{"compound": "Ruddlesden–Popper Ti2Sr3O7", "space_group": "I4/mmm", "system": "+0.75% biaxial strain in the (100) plane", "method": "DFT (r2SCAN)", "calculated smallest direct gap [eV]": 2.640}
{"compound": "BaAg2GeSe2Te2", "space_group": "Fmm2", "method": "hybrid DFT (HSE06)", "calculated smallest direct gap [eV]": 0.951}
{"compound": "monoclinic bismuth trioxide", "system": "+2% uniaxial strain along [100], other dimensions held", "experiment": "unstrained Bi2O3 (β, tetragonal, P-421c): band gap 2.58 eV", "method": "GW (G0W0@HSE06)", "calculated smallest direct gap [eV]": 3.870}
{"compound": "CuAlS2 (copper aluminum sulfide)", "space_group": "R3m", "experiment": "CuAlS2 (chalcopyrite, I-42d): band gap 3.49 eV (direct)", "method": "r2SCAN50", "calculated smallest direct gap [eV]": 5.722, "median energy of the optical transitions [eV]": 10.56}